Simulation summary

## substitutional gallium (Ga_In) near the interface in an amorphous HfO2-on-In2O3 stack, both layers amorphous, 3.1 Å into the a-In2O3 from interface 1
HSE06 results
remark: one site in one model; shallow levels aren't counted
equilibrium charge state for E_F = E_VBM of a-In2O3: 2 e
q at E_F = E_CBM of amorphous In2O3: 0.00 e